Formula & Space group & Case & Method & Remark & Result \\
\hline
Cs$_{4}$SnS$_{4}$ & P$\bar{4}$3m & (001) plane strained biaxially by +3.6% & PBEsol & - & strain energy E$_{s}$ 6.921 meV/atom; average in-plane normal stress (+ tensile, − compressive) 0.766 GPa \\
InGaO3 & R3c & +1.6% biaxial strain in the (11-20) plane, other dimensions held & PET-MAD-S 1.6 (machine-learned potential) & - & strain energy E$_{s}$ 6.904 meV/atom; average in-plane normal stress (+ tensile, − compressive) 5.981 GPa \\
zinc-blende GaSb & F-43m & +3% uniaxial strain along [111] & PBE & - & strain energy E$_{s}$ 6.668 meV/atom; applied uniaxial stress (σ > 0 for tension) 2.494 GPa \\
Cs$_{2}$Tl$_{2}$BrCl$_{5}$ & I4mm & under uniaxial strain of -1.2% in the [100] direction & PET-OMAD-S (machine-learned potential) & - & strain energy E$_{s}$ 0.199 meV/atom; applied uniaxial stress (σ > 0 for tension) -0.160 GPa \\
Janus SnSSe & P3m1 & -1.5% biaxial strain in the (0001) plane & PET-MAD-S 1.6+D3(BJ) (machine-learned potential) & - & strain energy E$_{s}$ 5.239 meV/atom; average in-plane normal stress (+ tensile, − compressive) -2.352 GPa \\
Zn7S4Se3 & R3m & +1.5% biaxial strain in the (0001) plane & Stillinger-Weber (force field) & - & strain energy E$_{s}$ 3.914 meV/atom; average in-plane normal stress (+ tensile, − compressive) 1.967 GPa \\
Pb$_{3}$S$_{2}$Se & P$\bar{3}$m1 & -3% biaxial strain in (0001), no Poisson relaxation & PBEsol & - & strain energy E$_{s}$ 20.48 meV/atom; average in-plane normal stress (+ tensile, − compressive) -4.258 GPa \\
CoNi$_{2}$Cu$_{2}$ & R3m & (0001) plane strained biaxially by +0.75% & EAM (force field) & - & strain energy E$_{s}$ 1.229 meV/atom; average in-plane normal stress (+ tensile, − compressive) 2.269 GPa \\
GeSi$_{2}$O$_{6}$ & C2 & (001) plane strained biaxially by -1.6% & rigid-ion Morse (force field) & - & strain energy E$_{s}$ 1.700 meV/atom; average in-plane normal stress (+ tensile, − compressive) -1.264 GPa \\
TiGeSiO$_{6}$ & P2 & under uniaxial strain of -1.2% in the [001] direction & MACE-MPA-0 (machine-learned potential) & - & strain energy E$_{s}$ 0.521 meV/atom; applied uniaxial stress (σ > 0 for tension) -0.805 GPa \\
CoCuAl$_{2}$ & P4/mmm & under uniaxial strain of -3% in the [001] direction & MACE-MPA-0 (machine-learned potential) & - & strain energy E$_{s}$ 4.133 meV/atom; applied uniaxial stress (σ > 0 for tension) -3.815 GPa \\
ordered Ta$_{0.2}$Nb$_{0.8}$N & Cm & (001) plane strained biaxially by -3% & PET-MAD-S 1.6 (machine-learned potential) & - & strain energy E$_{s}$ 39.65 meV/atom; average in-plane normal stress (+ tensile, − compressive) -20.05 GPa \\
Hf2ZrS6 & P-3m1 & +0.75% uniaxial strain along [1-100] & r²SCAN+D3(BJ) & - & strain energy E$_{s}$ 0.554 meV/atom; applied uniaxial stress (σ > 0 for tension) 1.054 GPa \\
Ba$_{2}$LaSbO$_{6}$ & R$\bar{3}$ & (0001) plane strained biaxially by -2% & PET-OMat-S (machine-learned potential) & - & strain energy E$_{s}$ 7.671 meV/atom; average in-plane normal stress (+ tensile, − compressive) -3.663 GPa \\
ZrO2 & P42/nmc & +1.12% shear strain between [110] and [001] & rigid-ion Morse (force field) & doubtful & strain energy E$_{s}$ 0.479 meV/atom; shear stress τ 1.245 GPa \\
LaRe$_{3}$Si$_{2}$ & P6/mmm & (0001) plane strained biaxially by +3% & PET-OMAD-S (machine-learned potential) & - & strain energy E$_{s}$ 31.07 meV/atom; average in-plane normal stress (+ tensile, − compressive) 9.022 GPa \\
ordered W$_{0.5}$Mo$_{0.5}$N & Pmm2 & (010) plane strained biaxially by +1.5% & r²SCAN & doubtful: it includes the strain energy of another functional's geometry & strain energy E$_{s}$ 15.50 meV/atom \\
TiNiSi$_{2}$ & P4/mmm & (110) plane strained biaxially by -0.75% & PET-OMAD-S (machine-learned potential) & - & strain energy E$_{s}$ 1.390 meV/atom; average in-plane normal stress (+ tensile, − compressive) -2.416 GPa \\
In & I$\bar{4}$3d & -3% biaxial strain in (001), no Poisson relaxation & PET-OMAD-S (machine-learned potential) & - & strain energy E$_{s}$ 14.60 meV/atom; average in-plane normal stress (+ tensile, − compressive) -3.284 GPa \\
Li$_{2}$TaNbO$_{6}$ & R$\bar{3}$ & +3% strain along [11$\bar{2}$0], no Poisson relaxation & PBEsol & - & strain energy E$_{s}$ 7.273 meV/atom; applied uniaxial stress (σ > 0 for tension) 7.721 GPa \\
Sn$_{2}$GeTe$_{3}$ & P$\bar{3}$m1 & under uniaxial strain of +2.4% in the [1$\bar{1}$00] direction & PBE & - & strain energy E$_{s}$ 3.252 meV/atom; applied uniaxial stress (σ > 0 for tension) 1.250 GPa \\
ordered W$_{0.75}$Mo$_{0.25}$S$_{2}$ & P$\bar{6}$m2 & (0001) plane strained biaxially by -1.5% & CHGNet 0.3.0+D3(BJ) (machine-learned potential) & - & strain energy E$_{s}$ 6.130 meV/atom; average in-plane normal stress (+ tensile, − compressive) -3.141 GPa \\
BaSrTi$_{2}$O$_{6}$ & Pmm2 & under uniaxial strain of +1.5% in the [100] direction & vdW-DF-cx & - & strain energy E$_{s}$ 2.196 meV/atom; applied uniaxial stress (σ > 0 for tension) 3.768 GPa \\
In$_{4}$Ga$_{2}$P$_{3}$As$_{3}$ & Cm & under uniaxial strain of +1% in the [001] direction & PET-OMat-S (machine-learned potential) & - & strain energy E$_{s}$ 0.497 meV/atom; applied uniaxial stress (σ > 0 for tension) 0.599 GPa \\